Task: estimate the PBE+D3 result for a neutral hydrogen interstitial in orthorhombic Ge1 O8 Si2 Sn1 in Imm2 (36-atom supercell, elemental reference states) (remark: doubtful: it includes the strain energy of another functional's geometry).
Answer: formation energy 2.1 eV